interstitial H in amorphous Al-Sn-Zn oxide (Al:Sn:Zn = 1:2:4), mean over sites
functional: HSE06 (relaxed in HSE06)
remark: a learned potential made the glass; not checked against measurements; leaves out levels buried in the valence band, so may be too shallow; some of its traps are shallow in r2SCAN, and may ionise in a larger cell
filled Kohn-Sham defect level relative to the conduction band minimum (charge -1, as a hydroxyl beside two trapped electrons): -1.41 eV

amorphous tin zinc oxide (Sn:Zn = 1:2 in atomic ratio) with interstitial hydrogen, mean over sites
functional: HISS
remark: a learned potential made the glass; not checked against measurements; leaves out levels buried in the valence band, so may be too shallow; some of its traps are shallow in r2SCAN, and may ionise in a larger cell
filled Kohn-Sham defect level relative to the conduction band minimum (charge -1, as a hydroxyl beside two trapped electrons): -1.50 eV

an O vacancy holding one H in amorphous In-Mg oxide (In:Mg = 5:1), mean over sites
functional: HISS
remark: a learned potential made the glass; not checked against measurements; only 6 of 12 sites gave a value; leaves out levels buried in the valence band, so may be too shallow; some of its traps are shallow in r2SCAN, and may ionise in a larger cell
filled Kohn-Sham defect level relative to the conduction band minimum (charge -1): -1.06 eV